formula	method	result	observed
monoclinic lanthanum oxyorthosilicate	Boltzmann equation in r2SCAN	share of the lattice thermal conductivity that is tunnelling between modes at 300 K by the Boltzmann equation in r2SCAN 15.45 %; ratio of the best direction's lattice thermal conductivity to the worst's at 300 K by the Boltzmann equation in r2SCAN 1.39; lattice thermal conductivity in its worst direction at 300 K by the Boltzmann equation in r2SCAN 2.63 W/(m K); mean width of the phonons, as a share of their frequency, at 300 K by the Boltzmann equation in r2SCAN 2.59 %; mean lattice thermal conductivity in r2SCAN at 300 K 3.09 W/(m K)	-
monoclinic arsenic telluride	Boltzmann equation in r2SCAN+rVV10	share of the lattice thermal conductivity that is tunnelling between modes at 300 K by the Boltzmann equation in r2SCAN 10.99 %; ratio of the best direction's lattice thermal conductivity to the worst's at 300 K by the Boltzmann equation in r2SCAN 3.99; lattice thermal conductivity in its worst direction at 300 K by the Boltzmann equation in r2SCAN 0.53 W/(m K); mean width of the phonons, as a share of their frequency, at 300 K by the Boltzmann equation in r2SCAN 2.90 %; mean lattice thermal conductivity at 300 K by the Boltzmann equation in r2SCAN 1.20 W/(m K)	thermal conductivity = 2.5 W/(m K) (298 K)